{"compound": "InGaZnO4 (R3m) with Ta on 11.1% of the Ga sites (1.4×10²¹ cm⁻³)", "system": "crystal with Ga and Zn in separate layers, periodic array of neutral dopants, at the undoped r2SCAN lattice, no spin-orbit coupling", "method": "LAK on r2SCAN geometries", "remark": "not checked against measurements", "mean energy of the lowest Ta d level in the conduction band (above the valence band edge) [eV]": 4.14, "bottom of the lowest Ta d level in the conduction band (above the valence band edge) [eV]": 3.99, "top of the lowest Ta d level in the conduction band (above the valence band edge) [eV]": 4.18, "filling of the lowest Ta d level in the conduction band [%]": 0.0, "share on Ta of the lowest Ta d level in the conduction band [%]": 63}
{"compound": "Ta-doped In2O3 (Ia-3, 9.5×10²⁰ cm⁻³, 3.12% of In sites substituted)", "system": "dopants: neutral and periodic, site neighbors: 6 O, lattice: undoped r2SCAN, site symmetry: 2, SOC: off", "method": "LAK on r2SCAN geometries", "remark": "not checked against measurements; another form is close in energy, and other methods may prefer it", "mean energy of the lowest Ta d level in the conduction band (above the valence band edge) [eV]": 4.46, "bottom of the lowest Ta d level in the conduction band (above the valence band edge) [eV]": 4.22, "top of the lowest Ta d level in the conduction band (above the valence band edge) [eV]": 4.59, "filling of the lowest Ta d level in the conduction band [%]": 0.0, "share on Ta of the lowest Ta d level in the conduction band [%]": 56}